Calculated properties

Task: estimate the r2SCAN ΔSCF result for the C interstitial in β-Ga2O3 (C2/m) (charge +4, atom: Ga with 6 O at 1.84 to 2.36 Å, 2.6 Å from the defect) (remark: such values missed their lab check, which had only other elements).
Answer: Ga 2p XPS chemical shift vs. the equivalent site in the defect-free crystal 2.33 eV, Ga 2p XPS chemical shift vs. the mean of all gallium sites in the defect-free crystal 2.28 eV, initial-state Ga 2p binding-energy shift with respect to the corresponding site in the pristine crystal 2.39 eV and final-state term of the Ga 2p CLS (referenced to the equivalent site in the defect-free bulk) -0.06 eV

Task: estimate the LAK ΔSCF on r2SCAN geometries result for the nearest metal to an H on metal at an O vacancy holding one H (charge -1; with two electrons trapped on metals) in In-Ga-O in the amorphous phase (In:Ga at. ratio 1:2) (remark: not checked against measurements; a learned potential made the glass; without the cell's charged background, about 0.2 eV higher per unit of positive charge; some sites may ionize in a larger cell; most sites are probably less stable than at charge +1).
Answer: mean Ga 2p core-level binding-energy shift over 4 Ga sites (relative to the Ga mean in the defect-free film) -0.23 eV, lower end of the range of Ga 2p binding-energy shifts ΔE_b at 4 Ga sites (zero at the Ga mean of the film without defects) -0.56 eV and highest Ga 2p core-level shift among 4 Ga sites, relative to the mean Ga 2p binding energy of the defect-free film 0.07 eV